Simulation summary

Q: What does r2SCAN+U and HSE06 give for FeO8V3Zn2 (space group R-3m)?
A: The electronic permittivity is 4.76, the ionic permittivity is 7.91, the refractive index is 2.18, the birefringence is 0.010, the reflectance below the gap is 0.138 and the electronic polarisability is 19.8 Å³ per formula unit.

Task: estimate the DFT-r2SCAN result for GaO5SrTa (space group C2/c).
Answer: rms displacement at 298 K (Ta, a) 0.066 Å, rms displacement at 298 K (Ta, b) 0.062 Å, rms displacement at 298 K (Ta, c) 0.065 Å, rms displacement at 298 K (O, a) 0.092 Å, rms displacement at 298 K (O, b) 0.080 Å and rms displacement at 298 K (O, c) 0.096 Å